DFT results

Formula	System	Functional	Remark	Nuclear quadrupole coupling constant C_Q of ¹⁷O [MHz]
amorphous InGaZnO4 of low density (5.53 g/cm³)	O atom (bonded to 1 In and 2 Ga at 1.85 to 2.20 Å), defect-free, quenched sample 3	LAK on r²SCAN geometries	such values missed their lab check; a learned potential made the glass	5.16